DFT results

| Compound | Space group | System | Theory | Remark | Result |
|---|---|---|---|---|---|
| D88 pentatitanium trisilicide | - | Sn replacing Si, 1-in-12 replacement | DFT-r2SCAN | - | substitution energy 1.49 eV |
| LiBa4B3N6 | Im-3m | - | PET-OMAD-S (machine-learned potential) | - | formation energy -1.04 eV per atom |
| TaNbNi2Si2 | Pmn21 | - | DFT-PBEsol | - | formation energy -0.78 eV per atom |
| pyrite iridium dioxide | - | N replacing O, 1-in-16 replacement | DFT-r2SCAN | - | substitution energy 1.94 eV |
| Ta2WMo8(001) surface | C2/m | 6.8 Å thin film | DFT-PBEsol | - | density of states within about 0.2 eV of the Fermi level 1.081 states/eV per atom |
| K2TlPO4(100) surface | Imm2 | 8.5 Å thin film | DFT-r2SCAN | - | surface energy 0.51 J/m² |
| Pd3AuTe8 | C2/m | - | WC | - | density of states within about 0.4 eV of the Fermi level 0.514 states/eV per atom |
| MgY2SiO6 | R-3 | neutral antisite Mg on the Y sublattice, relative to the pure elements, supercell of 40 atoms | AM05 | doubtful: it includes the strain energy of another functional's geometry | formation energy 4.94 eV |